Simulation summary

When orthorhombic Th$_{4}$Rh$_{4}$PbSn (space group Pmmm, No. 47) is calculated with r2SCAN meta-GGA, the theoretical density is 11.53 g/cm³, the energy relative to the most stable decomposition products is 25 meV atom⁻¹, the atomization energy per atom is 6.05 eV/atom and the N(E$_{F}$) is 0.55 per eV per atom. We ran r2SCAN meta-GGA on the (103) surface of tetragonal Hf$_{2}$Au (space group I4/mmm, No. 139) and found that its E$_{surf}$ is 1.80 J/m^2. When orthorhombic Sr$_{4}$CoNbO$_{8}$ (space group Cmmm, No. 65) is calculated with PET-MAD corrected by r2SCAN+U, by classical dynamics (remark: an upper limit), the log₁₀ of the oxygen self-diffusion coefficient (or its upper limit) from molecular dynamics with a DFT-corrected interatomic potential at 1200 K with 2% of O sites vacant is -8.43 cm²/s and the log₁₀ σ_O (ionic, 1200 K, 2% of O sites vacant, value or upper limit) is -3.04 log₁₀ of S/cm. When monoclinic Tl$_{2}$C$_{2}$O$_{5}$ (space group C2/c, No. 15) is calculated with r2SCAN+rVV10, the theoretical density is 6.36 g/cm³, the energy relative to the most stable decomposition products is 41 meV atom⁻¹ and the atomization energy per atom is 5.07 eV/atom. When rhombohedral ZrGeTe$_{3}$ (space group R3m, No. 160) is calculated with r2SCAN+rVV10, the formation enthalpy is -0.65 eV/atom. When Pa2NiIn4Te2 (space group I-4m2) is calculated with r2SCAN meta-GGA, the magnetic moment per atom is 0.00 Bohr magnetons per atom. When hexagonal ZrReSi (space group P-62m, No. 189) is calculated with r2SCAN meta-GGA, the average volume per atom is 16.0 A^3/atom. We ran HSE (32% exact exchange) on an impurity atom of selenium in the Al$_{36}$Ga$_{12}$N$_{48}$ lattice and found that its ΔE$_{mix}$ (unstrained binary reference) is 8 meV per cation. We ran the study of a defect (r2SCAN, against HSE06's band edges) on the point defect N$_{O}$ in orthorhombic ZnPtV$_{2}$O$_{8}$ (space group Pmma, No. 51) and found that its defect formation energy E$_{f}$ (E$_{F}$ at midgap, most favorable chemical potentials) is 3.16 eV, its acceptor PL peak energy is 0.85 eV and its defect capture barrier E$_{b}$ (classical) is 0.39 eV. We ran optB88-vdW on AlTe2 (space group C2/m) and found that its average volume per atom is 32.4 A^3/atom. When hexagonal Pt$_{2}$Ga$_{2}$Pb (space group P6$_{3}$/mmc, No. 194) is calculated with r2SCAN meta-GGA, the formation enthalpy is -0.52 eV/atom. When a surface of H$_{3}$C–Si–CH$_{2}$–Si–OH dimer units is calculated with DFT (PBE), the strain and steric energy is 0.72 eV per dimer and the IE is 3.61 eV. We ran PET-MAD on the (10-14) surface of rhombohedral LaZrN$_{2}$ (space group R-3m, No. 166) and found that its transition-state energy for CH$_{4}$ dissociation (MLIP energies and geometries) is 0.58 eV, its adsorption energy of intact CH$_{4}$ from a machine-learned potential, with geometries optimized by the same potential is -0.23 eV and its MLIP energy of adjacent coadsorbed CH$_{4}$ fragments (MLIP-relaxed structures) is -0.08 eV. We ran r2SCAN meta-GGA on NaBaScGe2O7 (space group P-1) and found that its formation enthalpy is -2.57 eV/atom. When orthorhombic LiBr·H$_{2}$O (space group Amm2, No. 38) is calculated with r2SCAN meta-GGA, the theoretical smallest direct band-gap energy E$_{g}$,dir is 4.86 eV. When the (101) surface of CaBe2Ge2-type LaNi$_{2}$As$_{2}$ (NM calculation) is calculated with DFT (PBE), the workfunction is 3.01 eV.